{"compound": "β-Si3N4(0001) with 6.0 NH2 and 6.0 NH per nm²", "system": "F atom (in ClF, which has no bond to the surface; bonded to Cl; accepting an H bond from N) of reacted ClF3 (split into ClF2 (with no bond to the surface) and F (on N)), coverage 0.67 per nm²", "method": "PBEsol ΔSCF on r2SCAN+rVV10 geometries", "remark": "not checked against measurements; other products may be lower; less sure, as electrons probably drifted into a level that the hole pulls down", "core-level F 1s binding-energy shift (relative to F bonded to Cl in gaseous ClF3, a mean over 3 such atoms) [eV]": -4.68}